First-principles data

- CoGeSr [No. 129]: r2SCAN+rVV10 E_exfol 53.7 meV/Å^2, E_exf 146 meV/atom, single-layer electronic density of states at the Fermi energy 0.80 per eV per atom, work function W of the 2D sheet 2.82 eV, net magnetic moment of the monolayer 0.32 μB per formula unit